Computed values

formula & symmetry & system & method & remark & result \\
\hline
gas-phase reaction SiH3N(C(CH3)(NCH3))(CH3) → HMe-amd + SiH2 & - & HMe-amd: N,N'-dimethylacetamidine & r2SCAN+rVV10//PBE0-D3(BJ) & the same calculation in ωB97M-V missed its lab check on main-group barriers; the saddle lies below the separated products & enthalpy barrier at 298 K for one step 124.7 kJ mol⁻¹ \\
the 180° domain wall on (10-10) in wurtzite CuI & - & the zigzag inversion boundary IDB*, at -3% biaxial strain across the polar axis & PBEsol & not checked against measurements; sensitive to the k-mesh; a lower form on the path isn't counted & DW energy -122.3 mJ/m² \\
GaAs & #216 & C-on-As substitution at the Ga-core perfect 60° dislocation, Burgers vector 1/2⟨110⟩, line along ⟨110⟩, glide plane (111), core structure: glide set, with a 5/7 ring and a single period, one defect per 16.0 Å of line & dielectric-dependent r2SCAN hybrid on r2SCAN geometries & the same calculation in r2SCAN missed its lab check in Si; includes the potential of a charged line, which depends on the cell & dislocation binding energy of the defect with charge -1, positive if attractive 0.73 eV \\
ordered In0.125Al0.875N & #8 & substitutional Nb on the In site, ordered phase of the alloy & r2SCAN & the spin is unsure & unpaired-spin count for q = +2 0.0; unpaired-spin count for q = +1 1; unpaired-spin count for q = 0 2; μ_Nb in the PAW sphere at defect charge state q = +1 0.71 μB; μ_Nb in the PAW sphere at defect charge state q = 0 1.34 μB \\
α-cristobalite SiO2(101) with 4.9 single silanols per nm² & - & etch step (*O)3Si(OH) + HCl(g) + H2O(g) → (*O)3SiCl + H2O(g) + H2O(g) (HCl replacing OH, with H2O as the proton's relay), 1.63 nm² cell & rev-vdW-DF2//r2SCAN+rVV10 & not checked against measurements & coadsorption energy of the two molecules before reaction (negative = bound) -1.28 eV; reaction energy at infinite separation of both reactants and products 0.19 eV; energy change from the separated reactants to the products as adsorbed, desorption not included -0.24 eV; combined desorption energy of the two gas-phase products 0.43 eV \\
surface-bound SiH2CH3 on IrSi (011) in the b < a < c axis setting, Si-terminated & - & - & rev-vdW-DF2 & - & d_min(Si–Ir), adsorbate Si to surface Ir 2.37 Å; d_min(H–Ir), adsorbate H to surface Ir 1.71 Å; adsorbate C–H bond length 1.10 Å; adsorbate C–Si bond length 1.88 Å; longest intra-adsorbate Si-H bond length 1.81 Å \\
Ge & - & pair made of N at a substitutional site and interstitial F, at the measured lattice, charge 0, atom: F with 1 Ge at 1.80 Å, part of the defect & HSE06 ΔSCF on r2SCAN geometries & such values missed their lab check, which had only other elements; one k-point can split like atoms by about 0.3 eV & F 1s XPS chemical shift vs. interstitial F (q = -1) 2.24 eV \\
Hf0.5Zr0.5O2 with the monoclinic P21/c structure, Cr acceptors on 18.8% of the cation sublattice, O-site vacancies (4.69%) providing charge compensation & - & unstressed, disorder represented by a single Hf13Zr13Cr6O61 quasirandom cell & HSE06 & not checked against measurements & tr(ε∞)/3 4.42 \\
the reaction CH3CH(CH3)NCH2* → CH3CH(CH3)NCH* + H* on Al/Ni-terminated NiAl(110) & - & - & harmonic transition-state theory on RPBE//rev-vdW-DF2 & - & log10(k1/s⁻¹), forward step, T = 200 °C 8.8; log10(k1/s⁻¹), forward step, T = 300 °C 9.6; log10(k1/s⁻¹), forward step, T = 400 °C 10.1; log10 of the reverse rate constant in s⁻¹ at 300 °C, per site at unit coverages 7.5; common logarithm of the reaction probability per molecule striking the surface from the gas at 300 °C -9.1 \\
clean m-HfO2(-111) & - & one impact of a neutral 50 eV Ne atom, incident along the normal, aimed at a point 0.1 Å from the highest Hf atom, on a line that passes 1.69 Å from O at the top and 0.10 Å from Hf 0.9 Å below the top, slab at 0 K, depths below the host's highest atom, negative above it & r2SCAN molecular dynamics & the pseudopotentials make the closest collision's repulsion too high; one trajectory, not a mean & projectile depth after 0.6 fs -3.02 Å; projectile depth after 3.6 fs -2.37 Å; projectile depth after 6.5 fs -1.72 Å; projectile depth after 9.5 fs -1.07 Å; projectile depth after 12.7 fs -0.43 Å; projectile depth after 14.7 fs -0.22 Å \\
InGaZnO4 & P2/m & Hf on In's site next to interstitial O, Ga and Zn ordered in rows, charge 0, spin 1/2, on the In site with 6 O at a mean 2.19 Å, about Cs symmetry, nucleus: Hf with 7 O at 2.08 to 2.19 Å, part of the defect, 2.08 Å from the atom with the most spin & HSE06 & this charge is never the stable one; the isotropic part lacks core polarization & isotropic hyperfine coupling constant of ¹⁷⁷Hf -28.8 MHz; dipolar ¹⁷⁷Hf hyperfine coupling constant T (A∥ = a_iso + 2T) -0.94 MHz \\
indium gallium oxide (amorphous, 2 In per 1 Ga) & - & Ga atom (bonded to 4 O; to 5 O without the defect; 3.57 Å from the defect) at interstitial H (charge +1; as a hydroxyl; nearest metals In at 2.6 Å, In at 2.6 Å, In at 2.9 Å, In at 3.2 Å and Ga at 3.4 Å) & HSE06 on r2SCAN geometries & such values missed their lab check; a learned potential made the glass & nuclear quadrupole coupling constant C_Q of ⁷¹Ga 24.8 MHz \\
diamond cubic Si & Fd-3m & vacancy of Si next to a vacancy of Si, net spin 1 μB at charge -1 and 0 μB at charge -2 & DD-r2SCAN & the spin is unsure; may be a broken-symmetry spin state; such values missed their lab check & FWHM at 0 K of the luminescence from hole capture by a centre of charge -2 0.09 eV \\
clean ruthenium (0001) surface & - & reaction [C5H6O2]H* + Hf(NEtMe)4 → [C5H6O2]Hf(NEtMe)3* + HNEtMe (Hf(NEtMe)4 = tetrakis(ethylmethylamido)hafnium) at a full inhibitor layer of acetylacetone (enol) (bound by Hacac → C5H7O2* + ½ H2; 2.5 per nm²), less one molecule per cell,, 1.57 nm² periodic slab, gas held at 10 Pa & transition-state theory on optB88-vdW//r2SCAN+rVV10 & not checked against measurements; with estimated vibrations & Arrhenius activation energy of the reaction from the adsorbed state at 250 °C 0.05 eV; log10 of the first-order rate constant for reaction of the adsorbed species, in s⁻¹, at 250 °C 9.2; log kb (base 10, backward reaction, s⁻¹) at 250 °C 4.0; log10 of the rate coefficient for desorption of the gaseous product in s⁻¹ at 250 °C 11.4; log10 of the reaction probability at 250 °C 0.0 \\
single Ni atom on S-deficient freestanding monolayer 1T-SnS2, one S atom removed from the top surface & - & landing site when arriving from above & r2SCAN+rVV10 & - & Bader charge on the Ni atom 0.26 e; Hirshfeld atomic spin moment, Ni 0.00 μB; total spin magnetic moment 0 μB; r_min(Ni–S) 2.07 Å; r_min(Ni–Sn) 2.37 Å \\
wurtzite Al0.83Sc0.17N doped with 16.7% Gd on the cation sites & - & unstressed, disorder represented by a single Al32Sc8Gd8N48 quasirandom cell & r2SCAN+rVV10 & - & mean net Bader charge of Al 2.49 e; mean net Bader charge of Gd 1.85 e; mean net Bader charge of Sc 1.89 e; mean net Bader charge of N -2.28 e \\